Computed values

We ran LDA on Ag3AsCa3P2 (space group #190) (remark: doubtful: it includes the strain energy of another functional's geometry) and found that its formation energy referenced to the P-62m phases of CaAgP and CaAgAs is 2.962 meV per atom.

We ran LDA on Ca6Ag6As5P (space group P-6) (remark: doubtful: it includes the strain energy of another functional's geometry) and found that its formation energy referenced to the P-62m phases of CaAgP and CaAgAs is 0.293 meV per atom.